Calculated properties

According to PBE+D3(BJ), a 2D form of 2H-cadmium(II) iodide (4 monolayers) has an E_vac − E_CBM of 3.91 eV.